{"compound": "monoclinic (P21/c) Hf0.5Zr0.5O2 with Lu on 6.25% of the cation sites and compensating vacancies on 1.56% of the O sites", "system": "clamped to the polar phase's (001) plane at +2% biaxial strain, in its own lowest orientation, one quasi-random Hf15Zr15Lu2O63 cell", "method": "LDA", "remark": "not checked against measurements", "average clamped static dielectric constant": 18.0, "εr,⊥ (static, clamped), long axis and twofold axis in the film's plane": 20.3, "direction-averaged optical permittivity": 5.05, "lowest principal clamped static permittivity ε^S": 15.4, "intermediate principal value of the clamped static dielectric tensor": 18.4, "largest principal static relative permittivity ε^S": 20.3}
{"compound": "NF3 adsorbed on monolayer MoS2 (freestanding)", "system": "coverage 0.72 per nm², intact", "method": "RPBE-D3//r2SCAN+rVV10", "remark": "not checked against measurements", "adsorption energy, negative when adsorption is favourable [eV]": -0.11}
{"compound": "gas-phase ion-pair process e⁻ + ZrCl3(OAc) → ZrCl3⁺ + OAc⁻ + e⁻", "method": "ωB97M-V//ωB97X-D3(BJ)", "remark": "not checked against measurements", "thermochemical threshold Eth(0 K) [eV]": 10.02}
{"compound": "lone Ir atom adsorbed on Cu(110) with both in-plane lattice constants expanded by 1.5%", "method": "transition-state theory on RPBE with r2SCAN+rVV10's prefactor", "remark": "not checked against measurements; the adatom is metastable, as it's lower once it enters or rearranges the surface", "surface-diffusion hop rate per path, lowest-barrier direction, 25 °C [s⁻¹]": 15000, "surface-diffusion hop rate per path, lowest-barrier direction, 100 °C [s⁻¹]": 640000, "surface-diffusion hop rate per path, lowest-barrier direction, 250 °C [s⁻¹]": 4.7e+07, "surface-diffusion hop rate per path, lowest-barrier direction, 400 °C [s⁻¹]": 5.1e+08}